DFT results

DFT (PBEsol) gives B substituting for Zn (site 2 of 4) in MgZn4SSe4 [R3m] (1 in 12) (remark: doubtful) a net spin moment of the cell of 0.298 μB and a largest spin moment on one atom of 0.027 μB.